Computed values

a-HfO$_{2}$, initially bare, after adding HBr at 7.5 nm⁻², recoil ejection of Br from the surface, kick along the outward normal to the Br atom, which has no covalent bonds to the surface and lies 2.23 Å below the highest atom, 1.19 nm² cell at 0 K, one trajectory after a recoil of 5.44 eV by r²SCAN molecular dynamics (remark: a learned potential made the glass) → greatest force pulling the Br back 1.19 eV/Å, rise of the Br at the greatest force 1.29 Å, angle of its flight from the normal (as the Br comes clear) 4 degrees, kinetic energy of its lateral motion (as the Br comes clear) 0.01 eV, kinetic energy of the slab (as the Br comes clear) 0.13 eV, largest displacement in the slab (as the Br comes clear) 0.77 Å